DFT results

A Zn atom (neighbours O at 1.90, 2.00 and 2.04 Å; H at 1.66 Å; nearest metal Ga at 2.80 Å; 1.66 Å from the defect) at an O vacancy holding one H (charge -1; as H on metal; the missing O was bonded to 1 In and 3 Zn; nearest metals In at 1.6 Å, In at 1.8 Å, Zn at 2.0 Å, Zn at 3.6 Å and In at 3.9 Å) in a-InGaZnO4 cooled at a rate of 270 × 10¹² K/s was studied in LAK on r2SCAN geometries (remark: such values missed their lab check; a learned potential made the glass; metals trap two of the electrons, and in HSE06 such forms are almost never as stable as charge +1; includes a lasting rearrangement of the glass), where its ⁶⁷Zn quadrupolar coupling constant C_Q equals -21.5 MHz and its quadrupole asymmetry parameter η equals 0.42.